Calculated properties

r²SCAN on HSE06 geometries gives a substitutional Ti impurity at the Zr site adjacent to a substitutional F impurity at the O site in m-zirconium oxide (charge -1, spin 1, on the O site with 3 Zr at a mean 2.09 Å, about C1 symmetry, nucleus: Ti with 6 O at 2.14 to 2.29 Å and 1 F at 2.20 Å, part of the defect and with the most spin) (remark: transition-metal guests' couplings missed their lab check; much of the isotropic part may be the PAW potential's error; the orbital term is left out, and may be large; in a test radical the isotropic part was over 25% off the all-electron value) a ⁴⁷Ti isotropic hyperfine coupling constant of 19.5 MHz.